Calculated properties

Crystal  Symmetry  Functional  Magnetic moment per atom [μ_B/atom]
MoSi2-type FeAl2  I4/mmm  r²SCAN  0.00
Hf$_4$N$_3$  R$\bar{3}$m  r²SCAN  0.00
Y$_4$GeN$_3$  P6$_3$/mmc  r²SCAN  0.00
MnNi$_7$As$_2$  I4/mmm  r²SCAN  0.00
Y3NbO7  C2221  r²SCAN  0.00
ZrPtGa  P-62c  r²SCAN  0.00
LiCu$_2$Sn  P6$_3$/mmc  r²SCAN  0.00
VTe$_5$  Cmcm  r2SCAN+rVV10  0.00